Q: What does rMS-RPBEl give for the Ir_Ni defect in orthorhombic BaNiO2 (No. 63) (on 1 of 8 sublattice sites)?
A: The net spin magnetic moment per cell is 1.002 μB and the highest spin magnetic moment among all atomic sites is 0.416 μB.

Q: What does GGA-PBEsol give for the Au_Ru defect (site 4 of 4) in orthorhombic NbRh2Ru4Ta (No. 25) (on 1 of 16 sublattice sites)?
A: The DOS near E_F (about ±0.4 eV) is 0.866 states/eV per atom.

Task: estimate the DFT-LDA result for InGa2S4 (Pm) (remark: doubtful: it includes the strain energy of another functional's geometry).
Answer: formation energy referenced to the R-3m phases of In3S4 and Ga3S4 23.48 meV/atom

Task: estimate the MACE-MPA-0 (machine-learned potential) result for orthorhombic As4Au3Ba4Cu (No. 44).
Answer: G_H 31.96 GPa, isotropic Young's modulus in the Voigt–Reuss–Hill (VRH) scheme 79.51 GPa, Γ-point frequency of the computational cell's topmost phonon branch 171.8 cm^-1, formation energy referenced to the P63/mmc phases of BaCuAs and BaAuAs 4.465 meV/atom, ν (Hill average) 0.244 and isotropic aggregate V_P 3.538 km/s

Task: estimate the GGA-PBEsol result for the v_In⁰ defect in orthorhombic InPRh2 (No. 59) (relative to the pure elements, supercell of 32 atoms).
Answer: E_form 2.61 eV

Task: estimate the PET-OMAD-S (machine-learned potential) result for BaAgSi (P63/mmc) (remark: without LO-TO splitting).
Answer: highest Γ-point phonon frequency 259 cm^-1

Q: What does DFT-LDA give for triclinic Al13Ge2P10Sb5 (No. 1) (middle impurity pair) (remark: doubtful: it includes the strain energy of another functional's geometry)?
A: The defect–defect interaction energy (negative if attractive) is -0.287 eV.

Task: estimate the HSE result for a (0 1 0)-oriented orthorhombic GaIrLaY surface (No. 38) (8.3 Å slab).
Answer: DOS near E_F (about ±0.2 eV) 0.622 states/eV per atom

Q: What does DFT-LDA give for a (1 1 1)-oriented cubic Br6Rb2Re surface (No. 225) (12.1 Å slab) (remark: not the ground state)?
A: The CBM depth below vacuum is 4.71 eV.

Q: What does r²SCAN give for tetragonal AuBaMg2Zn (No. 107)?
A: The heat of formation is -0.40 eV per atom.

Task: estimate the HISS result for a (10-10)-oriented hexagonal Au6Ba2Sr surface (No. 191) (7.1 Å slab).
Answer: DOS near E_F (about ±0.2 eV) 0.258 states/eV per atom

Q: What does HSE give for Re substituting for Mg in orthorhombic MgSiN2 (Pna21) (12.5% Re)?
A: The cell parameter a is 5.246 Å, the b-axis length is 6.537 Å, the unit-cell parameter c is 4.947 Å, the average of the 4 shortest interatomic distances from the doping site is 2.176 Å and the change in cell volume per atom is 0.330 %.

Task: estimate the HSE result for orthorhombic Al4Co7IrTa4 (No. 38) (middle impurity pair).
Answer: DOS near E_F (about ±0.4 eV) 0.155 states/eV per atom, spin polarization around the Fermi energy 85.01 %, net spin magnetic moment per cell 16 μB and highest spin magnetic moment among all atomic sites 1.536 μB

Task: estimate the HSE result for a (1 1 0)-oriented monoclinic O2Pb surface (No. 12) (8.8 Å slab).
Answer: VBM depth below vacuum 7.84 eV

Q: What does DFT-LDA give for a 2D slab of tetragonal CoMnTe2 (No. 115) (3-layer slab)?
A: The DOS near E_F (about ±0.2 eV) is 0.951 states/eV per atom and the spin polarization around the Fermi energy is -1.71 %.

Task: estimate the SOGGA11 result for the In_Cr defect in trigonal CrN6VW4 (No. 156) (on 1 of 4 sublattice sites).
Answer: DOS near E_F (about ±0.4 eV) 0.452 states/eV per atom, spin polarization around the Fermi energy 8.53 %, net spin magnetic moment per cell 4.289 μB and highest spin magnetic moment among all atomic sites 1.305 μB